formula, symmetry, system, theory, remark, result
Y2Cd, I4/mmm, (110) surface, r²SCAN, "on (110), next to Y", "kinetic barrier to dissociation of surface-bound CH4 with the r2SCAN meta-GGA 0.74 eV; kinetic barrier to dissociative adsorption of CH4 gas with the r2SCAN meta-GGA 0.568 eV; E_FS(CH4 dissociation, adjacent fragments, r²SCAN) -1.13 eV; energy of the CH4 dissociation transition state with the r2SCAN functional 0.57 eV"
half-Heusler TiPtGe, -, (100) facet, r²SCAN, "on (100), C next to Pt and Ti, H to Pt", kinetic barrier to dissociation of surface-bound CH4 with the r2SCAN meta-GGA 0.91 eV; kinetic barrier to dissociative adsorption of CH4 gas with the r2SCAN meta-GGA 0.766 eV; energy of the CH4 dissociation transition state with the r2SCAN functional 0.77 eV